Simulation summary

Calculations on As3MgP in Pc, No. 7 with GW (G0W0 from r2SCAN) yield a median of the energy distribution of optical transitions of 4.582 eV.

Calculations on Li3NaO4 in Cm, No. 8 with GGA-PBEsol (remark: doubtful) yield a hole conductivity effective mass (directional harmonic mean) of 2.167 m_e.

With TASK, we obtain for the Al2Pd2Zn3 (100) surface in C2/m, No. 12 (t_film = 8.7 Å) a DOS within ~0.2 eV of EF of 0.331 states/eV per atom.

With HSE, we obtain for a phosphorus substitutional on oxygen in ilmenite NiO3Ti in R-3, No. 148 (1 in every 24 substituted) (remark: not the ground state; doubtful: it includes the strain energy of another functional's geometry) a substitution energy of 6.8 eV.

With HSE, we obtain for a neutral vacancy on the aluminum sublattice (site 2 of 2) in Al2As7GaIn4 in R3m, No. 160 (cell size N_atoms = 42) (remark: doubtful) a net spin magnetic moment per cell of 0.500 μB and a largest local spin magnetic moment μ_spin of 0.093 μB.

With r²SCAN, we obtain for CuIr2MgSc4 in R-3m, No. 166 an a-axis lattice constant of 4.629 angstrom and a c-axis length of 22.78 angstrom.

With PET-OMat-S (machine-learned potential), we obtain for neutral antisite phosphorus on the gallium sublattice in Al3As3GaP in Pmm2, No. 25 (32-atom supercell, referenced to the pure elements) a defect formation energy of 2.4 eV.

With r2SCAN+rVV10, we obtain for AsCr3Hf3P2 in P-62m, No. 189 a mean atomic volume of 14 Å³/atom.

With HSE, we obtain for As2NO2PTh4 in Pm, No. 6 (remark: doubtful: it includes the strain energy of another functional's geometry) a heat of formation of -2.2 eV per atom.

Calculations on a neutral B vacancy (site 3 of 3) in URuB4 in Cmmm (24-atom cell) with GGA-PBEsol yield a DOS within ~0.4 eV of EF of 0.930 states/eV per atom.

Calculations on TiAuZnAl in P2/m with GGA-PBEsol yield a DOS within ~0.4 eV of EF of 0.596 states/eV per atom, an isotropic shear modulus μ (Hill approximation) of 65.46 GPa, an aggregate Young's modulus Y (VRH) of 169.1 GPa, an isotropic Poisson ratio (VRH) of 0.292, a polycrystalline longitudinal elastic wave velocity vl of 4.941 km/s and a transverse sound velocity vt of the polycrystalline aggregate of 2.679 km/s.

With vdW-DF-C09, we obtain for a vanadium substitutional on tungsten (next to 6 S) in MoS2Se2W in P-6m2, No. 187 (1 in every 6 substituted) (remark: doubtful: it includes the strain energy of another functional's geometry) a substitution energy of -0.4 eV.

With PET-OMAD-S+D3(BJ) (machine-learned potential), we obtain for GaInSe3 in P2_1/m, No. 11 a mean atomic volume of 25 Å³/atom.

Calculations on Au2NbTa in Cmm2, No. 35 with optB88-vdW (remark: doubtful: it includes the strain energy of another functional's geometry) yield a heat of formation of -0.1 eV per atom.

Calculations on the MoSi2 (001) surface in Pnma, No. 62 (t_film = 4.2 Å) with r²SCAN yield an average nearest-neighbor distance ⟨dNN⟩ of 2.460 angstrom, a film thickness (nucleus to nucleus) of 2.597 angstrom and a minimum distance between any two atoms of 2.445 angstrom.

With MS-B86bl, we obtain for a neutral vacancy on the nickel sublattice (12-fold site) in MgNi3 in P-4m2, No. 115 (magnesium-rich, 24 atoms/cell) (remark: doubtful: it includes the strain energy of another functional's geometry) a defect formation energy of 1.2 eV.

With HSE, we obtain for a lead substitutional on indium (6-fold site) in CdIn4MgO8 in C2/m, No. 12 (1 in every 8 substituted) a theoretical largest gap near EF of 1.124 eV and a theoretical energy of the lowest unoccupied state relative to the highest occupied state of 0.000 eV.

With r2SCANh, we obtain for La substituting for Hf (site 1 of 2) in Hf3SnS8 in P2/m (1 in 6) (remark: doubtful) a net spin magnetic moment per cell of 0.500 μB and a largest local spin magnetic moment μ_spin of 0.174 μB.

Calculations on an oxygen substitutional on carbon (next to 4 Nb and 1 Ta) in C2NbTa in P-3m1, No. 164 (x_O = 25%) with rev-vdW-DF2 yield a DOS within ~0.4 eV of EF of 0.512 states/eV per atom.

Calculations on the Ga2InRhSc4 (11-20) surface in R-3m, No. 166 (t_film = 11.8 Å) with r²SCAN yield an average nearest-neighbor distance ⟨dNN⟩ of 2.765 angstrom, a film thickness (nucleus to nucleus) of 10.52 angstrom and a minimum distance between any two atoms of 2.578 angstrom.

Calculations on a neutral vacancy on the tantalum sublattice (site 3 of 3) in C8Hf2Mo3Ta3 in P1, No. 1 (cell size N_atoms = 32) with GGA-PBEsol (remark: doubtful: the cells may differ in a second way, such as a distortion that only some of them made, so their differences needn't come from the stated change) yield a DOS within ~0.4 eV of EF of 0.291 states/eV per atom.

With r²SCAN, we obtain for a neutral vacancy on the sulfur sublattice (site 1 of 2) in Cu2GeS4Sr in P3_221, No. 154 (cell size N_atoms = 24) a mean radial displacement of the defect's first coordination shell (positive outward) of 0.145 angstrom and a largest atomic shift in the host crystal of 0.492 angstrom.

Calculations on Ba4SnP in P4/mmm with r²SCAN yield a DOS within ~0.4 eV of EF of 0.498 states/eV per atom.

With GGA-PBEsol, we obtain for the (10-10) surface of Mg2LaAu4Zn in R-3m (3.9 Å film) a DOS within ~0.2 eV of EF of 0.472 states/eV per atom.

With GGA-PBEsol, we obtain for the Ag3RhZn4 (110) surface in P4/mmm, No. 123 (t_film = 6.5 Å) a theoretical bandgap of 0.0 eV.

With MS-B86bl, we obtain for LiNaTe2Zn in P3m1, No. 156 a hole conductivity effective mass (directional harmonic mean) of 0.403 m_e.

With r²SCAN, we obtain for a gallium substitutional on niobium in Nb2O5 in P-1, No. 2 (1 in every 8 substituted) an a-axis lattice constant of 3.807 angstrom, a lattice parameter b of 3.952 angstrom, a c-axis length of 6.715 angstrom, an average bond length at the dopant site (6 nearest neighbors) of 1.974 angstrom and a relative change in volume per atom of -1.282 %.

Calculations on Ta substituting for W in WP2 in C2/m (1 in 12) with HISS yield a DOS within ~0.4 eV of EF of 0.214 states/eV per atom.

With PBEsol+D3(BJ), we obtain for Br2IRb in C2/m, No. 12 (remark: doubtful) a hole conductivity effective mass (directional harmonic mean) of 1.316 m_e.

Calculations on BiO6Sr3 in R-3, No. 148 with MACE-MPA-0 (machine-learned potential) yield a heat of formation of -2.2 eV per atom.

With r²SCAN, we obtain for the (101) surface of MoSi2-type Ti2Pd in I4/mmm (11.8 Å film) a work function φ of 3.2 eV.

Calculations on Ni2SnY2 in Immm, No. 71 with GGA-PBEsol yield a DOS within ~0.2 eV of EF of 0.739 states/eV per atom.